Simulation summary

We ran HSE06 on r²SCAN geometries on Cd substituting for Ga at the Sb core of a 30° Shockley partial in cubic GaSb (space group F4̄3m) (Burgers vector 1/6⟨112⟩, line along ⟨110⟩, glide plane (111), core structure: glide set, with its core atoms paired along the line, one defect per 17.3 Å of line) (remark: not checked against measurements; an electronic state is unsure) and found that its stable q (core site, EF − EV = Eg/2) is -1 e and its lowest-formation-energy charge state in the bulk crystal, EF at midgap is -1 e. When an Rh atom inserted into amorphous Nb₂O₅ (EF = (E_VBM + E_CBM)/2) is calculated with PBEsol on r²SCAN geometries (remark: not checked against measurements; a learned potential made the glass), the ground-state charge state is 3 e. When an extra Mn atom in organosilicate glass (SiCOH) with CH2 as a quarter of its bridges (Fermi level at mid-gap) is calculated with r2SCAN meta-GGA (remark: not checked against measurements; the glass is a bond-switching model; no lower charge was tried), the ground-state charge state is 0.00 e. We ran HSE06 on r²SCAN geometries on interstitial aluminum at the basal 30° Shockley partial with an silicon core in hexagonal SiC (space group P6₃mc) (4H polytype, Burgers vector 1/3⟨1-100⟩, line along ⟨11-20⟩, glide plane (0001), core structure: glide set, with its core atoms paired along the line, one defect per 12.3 Å of line) (remark: not checked against measurements) and found that its stable q (core site, EF − EV = Eg/2) is 3 e, its lowest-formation-energy charge state in the bulk crystal, EF at midgap is 3 e, its charge transition level ε(+3/+1) at the dislocation core, relative to the bulk VBM is 1.78 eV, its charge transition level ε(+1/0) at the dislocation core, relative to the bulk VBM is 2.09 eV, its charge transition level ε(0/-1) at the dislocation core, relative to the bulk VBM is 2.61 eV and its ε(+3/+1) − E_VBM in the bulk is 2.18 eV.